Computed values

We ran DFT (r2SCAN) on W (Im-3m) (under a constant hydrostatic pressure of 4 GPa, in shear on (112) along [-1-11], other stresses relaxed, stress and strain counted from the hydrostatic state) and found that its lowest vibrational frequency of a small supercell strained 17.5% in shear (rigid translations removed, imaginary shown as negative) is 2.63 THz.

We ran PBE0-D3(BJ)//ωB97X-D3(BJ) on e + Co(CO)(NO)(OH2) → NO + Co(CO)(OH2)+ + 2e (dissociative ionization, gas phase) (remark: not checked against measurements) and found that its reaction threshold energy from thermochemistry at 0 K is 7.82 eV.

When Sn on Ga's site with added H near the interface of amorphous HfO2 on amorphous InGa3Zn2O8 (1.4 Å into the amorphous InGa3Zn2O8 from interface 1) is calculated with DFT (r2SCAN) (remark: one site in one model; the passivant doesn't stay bonded at the defect; this method missed its lab check), the O–H separation at charge state +2 is 0.979 Å, the harmonic O–H stretching wavenumber in charge state +2 is 3506 cm⁻¹, the O-H stretch wavenumber with anharmonic correction, charge +2 is 3274 cm⁻¹, the harmonic vibrational frequency of the O-D stretch, charge +2 is 2552 cm⁻¹ and the anharmonic O–D stretching-mode wavenumber (q = +2) is 2430 cm⁻¹.

When Mn at the coincidence interface of Mo(110) with bcc Ta(110) (one solute atom per 0.63 nm², matched at 9:8 surface cells, rotated by 19.5°, Ta strained by 1.1% and 1.1%) is calculated with DFT-PBEsol (remark: not checked against measurements; an idealized interface, with no sites tried inside the Ta; an atom of the conductor has entered the other material), the energy change on moving the solute from a substitutional site in bulk Mo to the most stable segregation site is -0.78 eV.